DFT results

Q: What does HSE06 on r²SCAN geometries give for an O atom (bonded to 3 In and 1 Zn; 2.85 Å from the defect) at interstitial H (charge -1; as H on metal; nearest metals Zn at 1.6 Å, Zn at 1.8 Å, Ga at 2.8 Å, Ga at 3.0 Å and In at 3.1 Å) in a-InGaZnO₄ obtained at a quenching rate of 3 K ps⁻¹ (remark: such values missed their lab check; a learned potential made the glass; usually not the lowest form at this charge)?
A: The ¹⁷O quadrupole coupling constant (C_Q) is 1.85 MHz.

Q: What does HSE06 hybrid DFT give for Se_O in α-quartz silica (charge +1, spin 1/2, about C1 symmetry, nucleus: O with 2 Si at 1.60 to 1.63 Å, 2.96 Å from the atom with the most spin)?
A: The ¹⁷O principal hyperfine coupling constant (smallest in magnitude) is -1.47 MHz, the principal component of A(¹⁷O) with the second-largest magnitude is -1.62 MHz, the largest-magnitude principal value of the ¹⁷O hyperfine tensor is -13.5 MHz and the core-polarisation term of the isotropic ¹⁷O HFCC is 3.00 MHz.

Q: What does r²SCAN+rVV10 give for polar orthorhombic (Pca21) Hf0.5Zr0.5O2 with Ti on 6.25% of the cation sites ((111) film at 0% biaxial strain, one quasi-random Hf15Zr15Ti2O64 cell)?
A: The effective coordination number of Ti is 5.9, the mean bond distance of Ti to its bonded neighbours is 2.015 Å, the effective coordination number of Hf is 6.8, the mean bond distance of Hf to its bonded neighbours is 2.130 Å, the effective coordination number of Zr is 6.7 and the mean bond distance of Zr to its bonded neighbours is 2.142 Å.

Task: estimate the PBEsol on r²SCAN+rVV10 geometries result for an unsupported 6-cation-layer (001) slab cleaved from ferroelectric o-HfO₂ (Pca21) (polar axis c, at +3% biaxial strain, bare, faces named by its polarization as cut) (remark: not checked against measurements; the film left that phase as it relaxed, and what it became depends on the search).
Answer: surface excess energy per unit area, averaged over both sides and referenced to the equally strained crystal 1.337 J/m², formation energy from unstrained monoclinic (P21/c) bulk 526.1 meV per cation and vacuum level step across the film (positive-polarization side minus negative-polarization side) 0.00 eV

Q: What does scalar-relativistic CCSD(T) give for an isolated system of one neutral carbon atom and one neutral tin atom (lowest electronic state found, relative to the separate atoms) (remark: not checked against measurements)?
A: The V(r = 0.45 Å) is 863.5 eV, the V(r = 0.5 Å) is 644.5 eV, the V(r = 0.6 Å) is 362.5 eV, the V(r = 0.7 Å) is 209.9 eV, the V(r = 0.8 Å) is 126.3 eV and the V(r = 0.9 Å) is 78.24 eV.

Task: estimate the B2GP-PLYP-D3(BJ)//ωB97X-D3(BJ) result for the reaction SiHCl₂(g) + e⁻ → SiCl₂(g) + H⁻(g) (remark: not checked against measurements).
Answer: thermochemical threshold at 0 K 1.48 eV

Q: What does HSE06 on r²SCAN geometries give for an O atom (bonded to 3 In; 3.85 Å from the defect) at interstitial H (charge -1; as a hydroxyl; nearest metals Ga at 2.5 Å, In at 2.6 Å, Ga at 2.8 Å, In at 3.2 Å and In at 3.3 Å) in amorphous In-Ga mixed oxide with a molar In-to-Ga ratio of 1:1 (remark: such values missed their lab check; a learned potential made the glass; metals trap two of the electrons, and in HSE06 such forms are almost never as stable as charge +1)?
A: The ¹⁷O quadrupole coupling constant (C_Q) is 4.92 MHz.

Task: estimate the ωB97X-D3(BJ) result for the transition state for the insertion reaction GeCl₄ + SiF₂ → GeCl₃SiClF₂ in the gas phase (singlet path).
Answer: distance between the Ge and Cl atoms of the bond being broken 2.27 Å, Mayer bond order for the Ge-Cl bond being cleaved 0.72, bond-forming Ge···Si distance 2.61 Å, Mayer bond index for the forming Ge-Si bond 0.58, bond-forming Si···Cl distance 2.49 Å and Mayer bond index for the forming Si-Cl bond 0.51

Q: What does rev-vdW-DF2 give for Ir_4 cluster adsorbed on a freestanding MoS₂ monolayer with a top-side S vacancy concentration of 1/16 (unreacted with the surface) (remark: the same calculation in r2SCAN+rVV10 missed its lab check)?
A: The energy of the heaped or upright form less the flat-lying form is -1.69 eV.

Task: estimate the PBE0-D3(BJ)//ωB97X-D3(BJ) result for the gas-phase dissociative electron attachment e⁻ + Ir(EtCp)(cod) → Ir(cod)⁻ + EtCp (cod: 1,5-cyclooctadiene) (remark: not checked against measurements).
Answer: thermochemical threshold at 0 K 4.54 eV

Task: estimate the rev-vdW-DF2 result for substitutional B at a site 1.8 Å below the Cu(100) surface (remark: this method missed its lab check on pure metals).
Answer: E_form(B_Cu) with respect to BH₃(g) − 3/2 H₂(g) and solid Cu 0.49 eV and segregation energy relative to the equivalent site 5.4 Å below the surface (negative if this site is favored) -0.24 eV

Q: What does r²SCAN ΔSCF on r²SCAN+rVV10 geometries give for a surface Mo atom (bonded to O and 10 Mo, and to N of the adsorbate; 1.0 Å below the adsorbate-free surface's top heavy atom) beside intact adsorbed aniline on Mo(110)-(2×1) with 0.5 ML of O in threefold hollow sites (coverage 0.89 per nm²) (remark: its lab check passed, but had no case like this)?
A: The BE(Mo 3d5/2) relative to the Fermi edge with single-line experimental calibration is 228.12 eV, the XPS chemical shift of Mo 3d5/2 from the substrate component is 0.22 eV, the initial-state Mo 3d5/2 chemical shift referenced to the substrate signal is 0.39 eV and the final-state contribution to the Mo 3d5/2 core-level shift relative to the substrate peak is -0.17 eV.

Q: What does RPBE on rescaled r²SCAN geometries give for an unsupported nanowire of diameter 1.73 nm with its axis along [111], made of cubic tantalum in No. 229 (37 atoms per repeat, 300 K, current along the wire) (remark: not checked against measurements; functionals differ widely on its moments; its moments gain little, and may vanish with more k-points; the k-mesh may miscount a channel)?
A: The ballistic conductance is 23.5 G₀, the Sharvin conductance per unit cross section G_Sh/A is 0.763 ×10¹⁵ S/m², the Sharvin conductance per unit area relative to the bulk value is 0.451 and the CRTA conductivity divided by the bulk value at identical τ is 0.264.

Q: What does r2SCAN meta-GGA give for Ni_Si in hexagonal vanadium disilicide in No. 180 (remark: not checked against measurements)?
A: The formation energy relative to the most stable Ni site in the extreme V-rich limit, where a native defect has zero formation energy is 0.00 eV, the formation energy relative to the most stable Ni site in the extreme Si-rich limit, where a native defect has zero formation energy is 3.34 eV and the formation energy above that of the most favorable Ni site, for chemical potentials at the middle of their allowed range is 0.71 eV.

Q: What does r2SCAN meta-GGA give for monoclinic (P21/c) ZrO2 with Ga on 3.12% of the cation sites and Nb on 3.12% of the cation sites (stress-free, one quasi-random Zr30GaNbO64 cell) (remark: not checked against measurements)?
A: The calculated electronic band gap (counting any defect levels) is 3.49 eV.

Q: What does HSE06+rVV10 on r²SCAN+rVV10 geometries give for one Ca atom on free-standing monolayer h-BN with a single B vacancy whose 3 rim atoms are replaced by O (where it lands, in a periodic sheet of 71 atoms)?
A: The HOMO level, with the atom-side vacuum level as zero is -3.14 eV and the lowest unoccupied molecular orbital (LUMO) energy with respect to the vacuum on the atom's side of the sheet is -1.88 eV.